Calculated properties

At the PBEsol level, Mg2PbHg4S7 in R3m (remark: doubtful: the gap is so narrow that the bands may be inverted) shows a hole conductivity effective mass (directional harmonic mean) of 0.164 m₀.
At the PBEsol+D3 level, triclinic C16H22N2O4S in P1 shows a hole conductivity effective mass (directional harmonic mean) of 2.437 m₀.
At the r2SCAN+SOC level, monoclinic C4H7BrINTe2 in Cc shows a hole conductivity effective mass (directional harmonic mean) of 2.394 m₀.
At the r2SCAN level, cubic LiVPtCd in F-43m shows a hole conductivity effective mass (directional harmonic mean) of 0.253 m₀, a G_VRH of 45.58 GPa, a modulus of elasticity (Hill average) of 123.3 GPa, a second-order elastic constant C11 of 173.1 GPa and a second-order elastic constant C12 of 122.4 GPa.
At the r2SCAN level, monoclinic KAuCl4 in C2/c (at the lattice parameters of RbAuCl4) shows a hole conductivity effective mass (directional harmonic mean) of 2.931 m₀.
At the r2SCAN level, monoclinic HfO2 in P21/c (+1.5% shear strain between [010] and [001]) (remark: doubtful) shows a hole conductivity effective mass (directional harmonic mean) of 2.543 m₀.
At the rVV10 level, RnF3 in P21/c (remark: doubtful) shows a hole conductivity effective mass (directional harmonic mean) of 4.612 m₀.
According to HSE06, tetragonal AgAuZnSiS4 in I-4 ((001) biaxial strain, ε = +1%) (remark: doubtful) has a hole conductivity effective mass (directional harmonic mean) of 1.023 m₀.